Simulation summary

MACE-MPA-0 (machine-learned potential) gives a Cl-on-S substitution (site 5 of 5) in trigonal HgZn5S5Se (space group P3m1, no. 156) (substitution level 1/20) a substitutional energy of 0.01 eV.